Simulation summary

wurtzite GaN (space group P63mc), Na on the Ga site, charge -2, C3v symmetry, local vibrational mode: the highest of 7, mostly of atoms other than the defect's Na, 2-fold degenerate
functional: PBEsol at r2SCAN's lattice
remark: may lie within the host's longitudinal optical band
wave number within the harmonic approximation: 762 cm⁻¹

[Pt(C2O4)(OH)(H2O)]⁻ in aqueous solution, square planar, singlet, ligand bound by 2 carboxyl O; ligand, in any protonation state: oxalate
functional: ωB97M-V/SMD//B3LYP-D4 with no outer waters
intrinsic atomic orbital (IAO) charge of the Pt atom: 0.87 e
IAO charge on the oxalate ligand: -1.45 e
partial charge on the hydroxide ligand from intrinsic atomic orbital analysis: -0.61 e
IAO-derived charge of the aquo ligand: 0.20 e
most positive IAO partial charge among the hydrogen atoms: 0.449 e

amorphous SiO2 with 4.1 OH per nm², band of the O-H stretch of hydrogen-bonded OH bonded to Si (the 2nd highest in wavenumber of 3 such; one mode per cell) at the reacting site before the step O-H* + (O)2Hf(NEtMe)2* → (O)3Hf(NEtMe)* + HNEtMe (earlier: Hf(NEtMe)4 binds at O-H and loses NEtMe as HNEtMe, then the grafted group loses NEtMe as HNEtMe to another O-H), 1.5 nm² cell
functional: GGA-PBEsol
remark: not checked against measurements; one small patch, and a learned potential made the glass; rough, from few k-points
per-cell infrared absorption intensity summed over x and y in the surface plane: 1100 km/mol

glassy Ta3N5, reaction Ta-N + HCl → Ta-Cl + H-N of one molecule with one Ta-N bond, one bond chosen for a low-lying TS, d(Ta–N) = 1.89 Å, ∠Ta–N–Ta = 93° and 172° from this bond, 5 N on the attacked Ta, 3 Ta on the leaving N
functional: r2SCAN+rVV10
remark: a learned potential made the glass; other bonds change too; the molecule splits at another bond first; the attacked bond doesn't fully break
zero-point vibrational energy correction to the reaction energy (isolated molecule and bare glass as reactants): 0.16 eV

clean GaAs(001) with the β2(2×4) reconstruction, reaction H2O(g) → OH* + H* (dissociative adsorption; OH goes to the Ga atom and H to the As atom) at a threefold atom at the trench's edge and the dimer atom that it bears (bare Ga and bare As), in-plane supercell area 2.55 nm²
functional: r2SCAN+rVV10
remark: not checked against measurements
reactant adsorption energy (negative if bound): -0.89 eV
E_rxn (product vs. separated reactants): -0.62 eV

gaseous Co(NO), name: nitrosylcobalt
functional: binary-encounter-Bethe (BEB) theory on Hartree-Fock orbitals with an ωB97M-V threshold
remark: not checked against measurements; its ionization threshold is unsure; Hartree-Fock's electronic state differs from DFT's, so it's rougher; a ground state's spin is unsure; spin-contaminated; lacks the spin-orbit correction
total electron-impact ionization cross section at 50 eV: 6.28 Å²
total electron-impact ionization cross section at 70 eV: 6.77 Å²
total electron-impact ionization cross section at 100 eV: 6.84 Å²
total electron-impact ionization cross section at 200 eV: 5.98 Å²
total electron-impact ionization cross section at 500 eV: 3.93 Å²
total electron-impact ionization cross section at 1000 eV: 2.52 Å²

Mg on Mo's site in free-standing monolayer 2H-MoSe2
functional: dielectric-dependent range-separated hybrid r2SCAN
remark: such values missed their lab check
transition level ε(−1/−2) measured from the VBM: 2.23 eV
transition level ε(−1/−2) measured down from the CBM: 0.20 eV
vacuum-aligned ε(-1/-2): -3.75 eV

α-Al2O3(1-102) after hydroxylation, with 4.1 OH/nm² in terminal and 4.1 OH/nm² in bridging positions, surface Al atom (bonded to 5 O, and to S of the adsorbate; 1.6 Å below the adsorbate-free surface's top heavy atom) beside reacted H2S (split into SH (on Al) and H (on O)), adsorbed at a surface density of 0.82 × 10¹⁴ per cm²
functional: PBEsol ΔSCF on r2SCAN+rVV10 geometries
remark: its lab check passed, but had no case like this; other products may be lower
Al 2p3/2 relative binding energy (substrate line set to zero): 0.21 eV

atomic C on the Mo(100) surface, 1.3 C atoms/nm², most stable site
functional: BEEF-vdW on rescaled rev-vdW-DF2 geometries
remark: the same calculation in rev-vdW-DF2 missed its lab check on pure metals
E_ads = E(slab + C) − E(slab) − [E(CH4, gas) − 2 E(H2, gas)]: -0.10 eV

beta-Ga2O3 (space group C2/m), interstitial Li atom adjacent to Be on the Ga site, most favourable atomic arrangement for each defect charge
functional: HSE
remark: the supercell may bias an open shell's anisotropy; not checked against measurements
(+1/0) charge transition level above the VBM at -1.5% hydrostatic volume change: 0.515 eV
(+1/0) charge transition level above the VBM at +1.5% hydrostatic volume change: 0.542 eV
ε(+1/0) − E_VBM at -2% biaxial (001) strain: 0.587 eV
ε(+1/0) − E_VBM at +2% biaxial (001) strain: 0.401 eV
ε(+1/0) − E_VBM under [100] uniaxial stress at -1% strain: 0.546 eV
ε(+1/0) − E_VBM under [100] uniaxial stress at +1% strain: 0.513 eV

(111) face of bare platinum, ordered monolayer of the thiol C10H5F17S (R-SH → RS* + ½ H2, R = 1H,1H,2H,2H-perfluorodecyl), 3.75 molecules per square nanometre, with 1 in the computational cell
functional: BEEF-vdW on rev-vdW-DF2 geometries
remark: not checked against measurements
energy change per molecule on reaction of the gas with the uncoated surface (negative if energy is released): -1.90 eV
work function of the bare surface: 5.91 eV

Ti-O bond breaking by H3PO4(aq) in TiO2 modeled as a Ti(OH)3-OTi(OH)3 cluster, no further explicit waters, etchant at 1 mol/L, a path on which the metal first binds the new group
functional: PBE0-D3(BJ)/SMD//B3LYP-D4
remark: this method missed its lab check; includes the metal's uptake of water; the metal may hold too few waters; forms with a further bridge, which can be much lower, were left out
free energy of the pre-reaction complex with respect to the isolated reactants at 25 °C: -23.2 kJ/mol
G(TS1) − G(separated reactants) for Ti–O formation at 25 °C: -12.2 kJ/mol
Gibbs energy change at 25 °C from the separated reactants to the first intermediate (bond uncleaved, metal bearing a new group other than water): -44.7 kJ/mol
ΔG(separated reactants → transition state 2) for forming the Ti–O bond at 25 °C: -23.8 kJ/mol
free energy of intermediate 2, with the bond unbroken and a new non-aqua ligand on the metal centre, relative to the isolated reactants at 25 °C: -37.6 kJ/mol
Gibbs energy ΔG of the Ti–O bond-breaking transition state TS3 at 25 °C referenced to infinitely separated reactants: 16.1 kJ/mol

bare NiSi(010), in the setting Pnma, whose b is the shortest axis, Si atom (bonded to 4 O) of intact adsorbed Si(OEt)4, coverage 0.44 per nm²
functional: r2SCAN on r2SCAN+rVV10 geometries
remark: the thin slab distorts; the surface is metastable, as it has a lower form
Bader charge on Si in the ground state: 3.19 e
net Bader charge of the core-ionized silicon atom, core-hole charge included: 3.34 e
adsorbate's uptake of Bader electrons in response to core ionisation (overstates the charge transfer): 0.38

the transition state of the gas-phase ligand exchange Ti(CH3CH(CH3)O)4 + Si2H6 → TiH(CH3CH(CH3)O)3 + CH3CH(CH3)OSiH2SiH3, singlet path
functional: ωB97X-D3(BJ)
Si···O separation in the nascent bond: 1.86 Å
Si–O Mayer bond order (forming bond): 0.60

cubic BN, B-on-N antisite defect, charge state +4
functional: r²SCAN
remark: such values missed their lab check
mean initial-state N 1s binding energy shift of 3 atoms at 2.0 Å from the defect centre, relative to the pristine crystal: 3.98 eV
mean initial-state N 1s binding energy shift of 2 atoms at 2.6 Å from the defect centre, relative to the pristine crystal: 2.62 eV
mean initial-state N 1s binding energy shift of 3 atoms at 3.1 Å from the defect centre, relative to the pristine crystal: 2.49 eV

Gd-doped antipolar orthorhombic Pbca HfO2 with 6.25% Gd on the cation sites and 1.56% charge-compensating O vacancies on the O sites, coherent with the (001) plane of the polar phase at +3% biaxial strain, in its own most stable orientation, one SQS supercell (Hf30Gd2O63)
functional: r²SCAN
remark: not checked against measurements
shortest axis of the pseudocubic unit cell: 4.927 Å
intermediate pseudocubic lattice parameter: 5.201 Å
pseudocubic long-axis length: 5.425 Å

zinc-blende SiGe (space group F-43m), Ir on Si's site, an ordered alloy, charge 0, spin 1/2, about C3v symmetry, nucleus: Si with 4 Ge at 2.40 Å, 6.9 Å from the atom with the most spin, mean of 3 alike
functional: DD-PBE0 on HSE06 geometries
remark: the isotropic part lacks core polarization
isotropic part of the ²⁹Si hyperfine tensor: -3.33 MHz
b(²⁹Si) (A∥ = a + 2b): -0.47 MHz

amorphous indium zinc oxide (1:2 In:Zn) with one O replaced by N, on an O site originally bonded to Zn (1.94 Å), In (2.17 Å), In (2.17 Å), Zn (2.32 Å), E_F at the CBM, referenced to ½N2 and ½O2
functional: HSE
remark: a learned potential made the glass; not checked against measurements, and a related check on crystals missed; one site in one model; includes a lasting rearrangement of the glass
E_form, charge state +1: 5.67 eV
E_form, charge state -1: 4.34 eV

thermal ALD of RhAl on Al/Rh-terminated RhAl(110) from Rh(acac)3, then Al(CH3)2Cl, then H2, doses: 10 Pa for 2 s then 100 Pa for 10 s then 100 Pa for 10 s, with 5 s purges, acac: acetylacetonate
functional: a mean-field microkinetic model on rev-vdW-DF2 (worse than guessing on published processes)
remark: this model missed its lab check; the model has no sink for the precursor's carbon, so any that stays limits growth; self-limited growth, off the film's composition
net Al growth per cycle at 400 °C: 0.67 atoms/nm²
net Rh growth per cycle at 400 °C: 0.27 atoms/nm²

cubic Y2O3 (space group Ia-3), O vacancy adjacent to Al on the Y site, charge +1, spin 1/2, on the Y site with 6 O at a mean 2.28 Å, about C1 symmetry, nucleus: O with 1 Al at 1.87 Å and 3 Y at 2.37 to 2.53 Å, 2.37 Å from the atom with the most spin
functional: DD-PBE0 on HSE06 geometries
isotropic hyperfine parameter a for ¹⁷O: -14.8 MHz
anisotropic part b of the ¹⁷O hyperfine interaction (A∥ = a_iso + 2b): -2.26 MHz
eQV_zz/h at the ¹⁷O nucleus: -2.61 MHz
local spin population from Voronoi analysis: 0.040 electrons

gaseous GaMe(OiPr), name: isopropoxo(methyl)gallium
functional: binary-encounter-Bethe (BEB) theory on G0W0 levels//ωB97X-D3(BJ)
remark: not checked against measurements
total electron-impact ionization cross section at 50 eV: 16.2 Å²
total electron-impact ionization cross section at 70 eV: 17.2 Å²
total electron-impact ionization cross section at 100 eV: 16.9 Å²
total electron-impact ionization cross section at 200 eV: 13.7 Å²
total electron-impact ionization cross section at 500 eV: 8.29 Å²
total electron-impact ionization cross section at 1000 eV: 5.14 Å²

the aqueous cleavage of the W-O bond of WO2(OH)-OWO2OH (a cluster model of WO3) by OH⁻, 3 further explicit waters, etchant at 1 mol/L, hydrolysis
functional: ωB97M-V/SMD//B3LYP-D4
remark: this method missed its lab check; includes the metal's uptake of water; the metal may hold too few waters; forms with a further bridge, which can be much lower, were left out
relative electronic energy of the product complex (separated reactants set to zero): -185.5 kJ/mol

aqueous [Ru(SO4)2(OH)(H2O)3]²⁻, octahedral, doublet, ligand bound by 2 sulfuryl O; ligand, in any protonation state: sulfate
functional: B3LYP-D4/C-PCM with no outer waters
r(O–H) for the most positive H: 0.972 Å
ZPE: 331.6 kJ/mol
CN_Ru: 6

AlN(10-10) with 1 ML NH2 atop surface Al and 1 ML H atop surface N (one per site), band of the rock of NH2 bonded to Al (6 modes per cell) at the reacting site before the step N-H* + HfCl4 → N-HfCl3* + HCl, 0.9 nm² per periodic cell
functional: rev-vdW-DF2
intensity-weighted band center in the harmonic approximation: 728 cm⁻¹